Calculated properties

Calculations on Mo2 supported on Si(100)-2×1 saturated with OH and H (one of each per dimer, all OH on the same side of the row) (lowest form found, including any reaction with the surface) with r²SCAN+rVV10 (remark: this method missed its lab check; an atom lies within the surface; includes the cost of raising sunken adatoms to the surface; it reacts with the surface, and a lower structure may well be missing) yield an energy gain per atom on clustering of isolated adatoms (positive if clustering is favorable) of 0.50 eV.
Calculations on an adsorbed titanium cluster of 5 atoms on clean TiN(100) (lowest form found, unreacted with the surface) with r²SCAN+rVV10 (remark: this method missed its lab check) yield an energy gain per atom on clustering of isolated adatoms (positive if clustering is favorable) of 1.25 eV, a detachment energy of one atom to an isolated adatom of 1.31 eV, a formation energy per atom with respect to bulk metal of 0.92 eV, a per-atom atomization energy of the supported cluster, to free atoms and the bare surface of 3.96 eV and an E_3 + E_2 − EN (adsorbed clusters, N the total number of atoms) of 2.30 eV.
Calculations on a 6-atom Pt cluster on hydroxylated α-Al2O3(0001), with 15.3 bridging OH per nm² (lowest form found, unreacted with the surface) with r²SCAN+rVV10 (remark: this method missed its lab check) yield an energy gain per atom on clustering of isolated adatoms (positive if clustering is favorable) of 1.94 eV, a detachment energy of one atom to an isolated adatom of 2.88 eV, a formation energy per atom with respect to bulk metal of 2.19 eV, a per-atom atomization energy of the supported cluster, to free atoms and the bare surface of 3.92 eV, an E_4 + E_2 − EN (adsorbed clusters, N the total number of atoms) of 3.55 eV and an E_3 + E_3 − EN (adsorbed clusters, N the total number of atoms) of 3.53 eV.
Calculations on a 5-atom Bi cluster on Ta(110) (lowest form found, unreacted with the surface) with RPBE (remark: the same calculation in r2SCAN+rVV10 missed its lab check; a larger cell may hold a lower, longer shape) yield an energy gain per atom on clustering of isolated adatoms (positive if clustering is favorable) of 0.01 eV, a detachment energy of one atom to an isolated adatom of -0.08 eV, a per-atom atomization energy of the supported cluster, to free atoms and the bare surface of 3.62 eV and an E_3 + E_2 − EN (adsorbed clusters, N the total number of atoms) of -0.08 eV.
With HSE06+D3(BJ)//r²SCAN+rVV10, we obtain for a 6-atom Au cluster on α-cristobalite SiO2(101) with 4.9 single silanols per nm² (lowest form found, unreacted with the surface) (remark: the same calculation in r2SCAN+rVV10 missed its lab check) an energy gain per atom on clustering of isolated adatoms (positive if clustering is favorable) of 1.79 eV, a per-atom atomization energy of the supported cluster, to free atoms and the bare surface of 2.13 eV and an E_4 + E_2 − EN (adsorbed clusters, N the total number of atoms) of 1.86 eV.
Calculations on a supported Rh_6 cluster on bare c-TaN(100) with a distorted substrate (lowest form found, unreacted with the surface) with RPBE (remark: the same calculation in r2SCAN+rVV10 missed its lab check; rests on an intact structure that is metastable against reacting with the surface; a soft, vacancy-free slab, unlike the real crystal) yield an energy gain per atom on clustering of isolated adatoms (positive if clustering is favorable) of 0.60 eV, a formation energy per atom with respect to bulk metal of 0.54 eV and a per-atom atomization energy of the supported cluster, to free atoms and the bare surface of 4.45 eV.
Calculations on Ru(0001)-supported Ti5 cluster (lowest form found, unreacted with the surface) with DFT (PBEsol) (remark: the same calculation in r2SCAN+rVV10 missed its lab check) yield an energy gain per atom on clustering of isolated adatoms (positive if clustering is favorable) of -0.15 eV, a detachment energy of one atom to an isolated adatom of -0.32 eV, a formation energy per atom with respect to bulk metal of -0.76 eV, a per-atom atomization energy of the supported cluster, to free atoms and the bare surface of 6.58 eV and an E_3 + E_2 − EN (adsorbed clusters, N the total number of atoms) of -0.48 eV.
With rev-vdW-DF2, we obtain for a 6-atom platinum nucleus on the surface of monolayer MoS₂ (lowest form found, unreacted with the surface) (remark: the same calculation in r2SCAN+rVV10 missed its lab check) an energy gain per atom on clustering of isolated adatoms (positive if clustering is favorable) of 1.03 eV, a detachment energy of one atom to an isolated adatom of 1.54 eV, a formation energy per atom with respect to bulk metal of 1.80 eV, an E_4 + E_2 − EN (adsorbed clusters, N the total number of atoms) of 2.41 eV and an E_3 + E_3 − EN (adsorbed clusters, N the total number of atoms) of 2.93 eV.
With rev-vdW-DF2, we obtain for a 6-atom Cu cluster on monolayer WSe2 (lowest form found, unreacted with the surface) (remark: the same calculation in r2SCAN+rVV10 missed its lab check) an energy gain per atom on clustering of isolated adatoms (positive if clustering is favorable) of 1.22 eV, a detachment energy of one atom to an isolated adatom of 2.02 eV, a formation energy per atom with respect to bulk metal of 1.37 eV, a per-atom atomization energy of the supported cluster, to free atoms and the bare surface of 2.23 eV, an E_4 + E_2 − EN (adsorbed clusters, N the total number of atoms) of 2.25 eV and an E_3 + E_3 − EN (adsorbed clusters, N the total number of atoms) of 2.76 eV.
Calculations on Mo(110)-supported Sb3 cluster (lowest form found, unreacted with the surface) with RPBE (remark: the same calculation in r2SCAN+rVV10 missed its lab check) yield an energy gain per atom on clustering of isolated adatoms (positive if clustering is favorable) of -0.15 eV, a detachment energy of one atom to an isolated adatom of -0.24 eV and a per-atom atomization energy of the supported cluster, to free atoms and the bare surface of 3.97 eV.
Calculations on a 4-atom Rh cluster on β-Si3N4(10-10) with 4.5 NH2 and 4.5 NH per nm² (lowest form found, unreacted with the surface) with rev-vdW-DF2 (remark: the same calculation in r2SCAN+rVV10 missed its lab check; an atom lies within the surface; may include a change of the surface itself) yield an energy gain per atom on clustering of isolated adatoms (positive if clustering is favorable) of 1.39 eV and a detachment energy of one atom to an isolated adatom of 2.70 eV.
Calculations on In_5 adsorbed on a 2D h-BN monolayer (lowest form found, unreacted with the surface) with DFT (PBEsol) (remark: the same calculation in r2SCAN+rVV10 missed its lab check) yield an energy gain per atom on clustering of isolated adatoms (positive if clustering is favorable) of 1.35 eV, a detachment energy of one atom to an isolated adatom of 1.83 eV, a per-atom atomization energy of the supported cluster, to free atoms and the bare surface of 1.57 eV and an E_3 + E_2 − EN (adsorbed clusters, N the total number of atoms) of 2.49 eV.